First-principles data

AM05 run on Ag2LaMgZn2 in P-3m1 finished: density of states within about 0.2 eV of the Fermi energy = 0.683 states/eV per atom
HSE run on Sc5Ir in C2/m finished: atomic volume = 22.3 Å³/atom